| Formula | Space group | System | Method | Remark | Result |
|---|---|---|---|---|---|
| amorphous phase of In-Ga-Zn-O with 1:3:6 cation stoichiometry | - | H atom (neighbours Zn at 1.59 Å (which has 3 O), Zn at 1.73 Å (4 O), Ga at 2.13 Å (3 O); nearest O at 2.43 and 2.59 Å) at an O vacancy holding one H (charge 0; as H on metal; the missing O was bonded to 1 Ga and 2 Zn; nearest metals Ga at 1.7 Å, Zn at 1.8 Å, Zn at 2.2 Å, Zn at 2.6 Å and Ga at 3.2 Å) | r²SCAN | a learned potential made the glass; this form is never the stable one in HSE06 | spin-up minus spin-down s-electron count in the atomic PAW sphere 0.054 electrons |
| MgO(100), bare before modification, with each of 0.7 O per nm² replaced by 2 Br | - | reaction O(surface) + Br2(g) → 2 Br(surface) + 1/2 O2(g), 1.41 nm² cell | RPBE//r2SCAN+rVV10 | not checked against measurements | mean energy of reaction for building up this coverage from zero 0.95 eV |
| clean β2(2×4) reconstruction of GaAs(001) | - | reaction H2O(g) → OH* + H* (dissociative adsorption) at the two atoms of one dimer (bare As and bare As), the dimer is a top one, 2.55 nm² cell | rev-vdW-DF2//r2SCAN+rVV10 | not checked against measurements | reactant adsorption energy (negative if bound) -0.67 eV; reaction energy from separated reactants to product 1.06 eV |
| TiN(100) (clean surface) | - | surface N atom (bonded to 5 Ti, and to Mo of the adsorbate; level with the adsorbate-free surface's top heavy atom) beside the adsorbed product of the step MoCl5 → MoCl4* + Cl*, coverage 0.86 per nm² | r2SCAN+rVV10 | the product may have lower forms | min. N-Ti bond distance 2.01 Å; longest N–Ti bond 2.19 Å; nitrogen–molybdenum bond distance to the adsorbate 2.03 Å |
| gas-phase dissociative ionization e⁻ + Co(OMe) → Co + OCH3⁺ (rearranged) + 2 e⁻ | - | - | B2GP-PLYP-D3(BJ)//ωB97X-D3(BJ) | not checked against measurements; a ground state's spin is unsure | thermodynamic threshold energy at 0 K 9.75 eV |
| B in place of one Ru atom 2.1 Å below the Ru(0001) surface | - | - | BEEF-vdW on rescaled rev-vdW-DF2 geometries | the same calculation in rev-vdW-DF2 missed its lab check on pure metals | E_form(B_Ru) with respect to BH₃(g) − 3/2 H₂(g) and solid Ru 0.74 eV; solute segregation energy (zero at the corresponding site 4.2 Å deep, negative where this site is more stable) -0.38 eV |
| diamond-structure Si (Fd-3m) in which Al replaces 0.781% of the atoms (N_Al = 3.9×10²⁰ cm⁻³) | - | periodic array of neutral dopants, at the undoped r2SCAN lattice, no spin-orbit coupling | HSE06 on r2SCAN geometries | not checked against measurements | free-hole-to-acceptor ratio p/NA 1; calculated undoped host band gap 1.143 eV |
| otherwise Cl-passivated Si(001)-(2 × 1) surface | - | reaction BCl3(g) → BCl2* + Cl* (dissociative adsorption) at the two atoms of one dimer (bare Si and bare Si), 2.36 nm² cell | rev-vdW-DF2//r2SCAN+rVV10 | not checked against measurements | E_ads before reaction (negative = bound) -0.32 eV; reaction energy ΔE (separated reactants → product) -2.08 eV |
| amorphous phase of In-Ga-Zn-O with 1:1:4 cation stoichiometry | - | O atom (bonded to 3 In and 1 Zn; to 3 In and 2 Zn without the defect; 3.08 Å from the defect) at an O vacancy holding two H (charge 0; as two H on metals; the missing O was bonded to 1 In and 3 Zn; nearest metals Zn at 1.9 Å, Zn at 2.1 Å, Zn at 2.3 Å, In at 2.6 Å and Zn at 3.1 Å) | r²SCAN | not checked against measurements; a learned potential made the glass; with the core hole its sign may differ | O 1s binding energy shift in the initial-state approximation, relative to the O mean in the pristine film -0.17 eV; initial-state oxygen 1s core-electron binding energy minus that of the same atom without the defect 0.16 eV |
| anatase TiO₂ | I4₁/amd, tetragonal | substitutional iron impurity at the titanium site (Fe(Ti)), charge -1, spin 5/2, about D2d symmetry, nucleus: Fe with 6 O at 1.98 to 2.04 Å, part of the defect and with the most spin | HSE06 | - | net unpaired spin inside the atomic Voronoi polyhedron 4.282 electrons; site-projected net spin of s character (PAW sphere) 0.012 electrons; PAW-sphere p spin population of the atom 0.020 electrons; atomic d spin population ρd (PAW sphere) 4.214 electrons |
| gas-phase reaction ZnCl(NHiPr) → ZnCl(NH2) + propene | - | - | ωB97M-V//PBE0-D3(BJ) | not checked against measurements | reaction enthalpy at 298 K 63.1 kJ mol⁻¹; reaction Gibbs free energy at 298 K and 1 bar 12 kJ mol⁻¹; reaction Gibbs free energy at 500 K and 1 bar -24 kJ mol⁻¹; reaction Gibbs free energy at 700 K and 1 bar -60 kJ mol⁻¹ |
| gaseous SiMe2(NHtBu)⁻ | - | singlet, anion of: (tert-butylamido)dimethylsilicon | ωB97X-D3(BJ) | - | shortest Si–C bond length (central atom to ligand) 1.940 Å; largest Si–C separation between centre and ligand 1.956 Å; Si–N distance 1.830 Å; θ_C-Si-C 96 deg; minimum bond angle θ(C–Si–N) 96 deg; ∠(C–Si–N)_max 100 deg |
| the gas-phase ion-pair formation e⁻ + RuI(CO)4 → RuI(CO)3⁻ + CO⁺ + e⁻ | - | - | ωB97M-V//ωB97X-D3(BJ) | not checked against measurements | thermodynamic threshold energy at 0 K 12.55 eV |
| amorphous phase of In-Ga-Zn-O with 1:2:1 cation stoichiometry | - | Ga atom (bonded to 4 O; 2.65 Å from the defect) at interstitial H (charge +1; as a hydroxyl; nearest metals Ga at 2.4 Å, Ga at 2.4 Å, Zn at 2.4 Å, Ga at 2.7 Å and Zn at 2.8 Å) | HSE06 on r2SCAN geometries | such values missed their lab check; a learned potential made the glass | ⁷¹Ga QCC (C_Q) 16.8 MHz |
| aqueous cleavage of the Ga-O bond of Ga(OH)2(H2O)-OSi(OH)3 (a cluster model of a silicate of Ga) by water | - | 3 further explicit waters, in pure water, hydrolysis | PBE0-D3(BJ)/SMD//B3LYP-D4 | this method missed its lab check; no saddle was found, so a constrained structure stands in for it; includes the metal's uptake of water; the metal may hold too few waters; forms with a further bridge, which can be much lower, were left out | ΔG(separated reactants → TS) at 25 °C for Ga–O rupture 9.1 kJ mol⁻¹ |
| gaseous Nb(NtBu)(NEt2) | - | name: (tert-butylimido)(diethylamido)niobium | ωB97M-V without VV10//ωB97X-D3(BJ) | not checked against measurements; a ground state's spin is unsure | mean static electronic polarizability ⟨α⟩ 28.1 Å^3 |
| Ge-I | - | substitutional oxygen (O(Ge)), at the measured lattice, charge -2, Cs symmetry, local vibrational mode: the 2nd highest of 2 | HSE06 | - | harmonic mode frequency ω (64-site supercell, Brillouin zone sampled at one point) 310 cm⁻¹ |
| the gas-phase dissociative ionization e⁻ + WSCl2 → WSCl⁺ + Cl + 2 e⁻ | - | - | PBE0-D3(BJ)//ωB97X-D3(BJ) | not checked against measurements; a ground state's spin is unsure | thermodynamic threshold energy at 0 K 12.81 eV |
| wurtzite AlN with 41.7% Sc on the cation sublattice | - | (0001) film at -2% biaxial strain, one quasi-random Al28Sc20N48 cell | r2SCAN+rVV10 | - | mean qB(Al) 2.49 e; mean qB(Sc) 1.87 e; mean qB(N) -2.23 e |
| amorphous Si:H at 10 at.% H concentration (cell composition H₁₂Si₁₀₈) | - | one HF molecule, at one cell's bottleneck, in a ring of 16 Si atoms, centred 1.39 Å from the nearest atom of the undisturbed glass, closest contact H to H 1.22 Å | r2SCAN+rVV10 | not checked against measurements; a learned potential made the glass; for the intact gas, which may also react with the glass | overall permeation barrier along the optimal minimum-energy path (MEP) through the glass, referenced to the isolated gas species 0.72 eV; ETS − E_min for diffusion (TS: highest point of the easiest path through the glass, min: lowest-energy site) 1.04 eV; permeation-barrier zero-point correction ΔE_ZPE 0.05 eV |
| gas-phase reaction YCp3(py) → YCp3 + pyridine | - | py: pyridine | a collision-limit estimate on PBE0-D3(BJ) | not checked against measurements | log10 of an upper bound on the high-pressure rate constant in s⁻¹ at 200 °C 10.6; log10 of an upper bound on the high-pressure rate constant in s⁻¹ at 300 °C 11.9; log10 of an upper bound on the high-pressure rate constant in s⁻¹ at 400 °C 12.8 |
| OsAl | Pm-3m | Os on Al's site | RPBE + dilute-defect thermodynamics with r2SCAN vibrations | not checked against measurements; uses lower magnetic states in which it wasn't relaxed | log10 ceq (per lattice site) at 400 °C, stoichiometric composition -6.6; lg cd at thermal equilibrium, 400 °C, +0.2 at.% Al off stoichiometry, cd per lattice site -10.6; lg cd at thermal equilibrium, 400 °C, +0.2 at.% Os off stoichiometry, cd per lattice site -2.7 |
| NbSi₂(101̄2) slab containing one Si_Nb antisite defect 3.3 Å from its Si-terminated surface | - | - | rev-vdW-DF2 | this method missed its lab check on pure metals | E_f(Si_Nb) with respect to solid Si and Nb 3.50 eV; solute segregation energy (zero at the corresponding site 4.1 Å deep, negative where this site is more stable) -0.48 eV |
| amorphous In-Ga oxide (In:Ga = 1:1) | - | Ga atom (bonded to 4 O; 2.55 Å from the defect) at an O vacancy (charge +2; the missing O was bonded to 1 In and 3 Ga; nearest metals In at 2.0 Å, Ga at 2.3 Å, Ga at 2.5 Å, Ga at 2.6 Å and Ga at 2.9 Å) | r²SCAN | not checked against measurements; a learned potential made the glass; without the cell's charged background, about 0.2 eV higher per unit of positive charge; with the core hole its sign may differ | Ga 1s binding energy shift in the initial-state approximation, relative to the Ga mean in the pristine film -0.01 eV; initial-state gallium 1s core-electron binding energy minus that of the same atom without the defect -0.12 eV |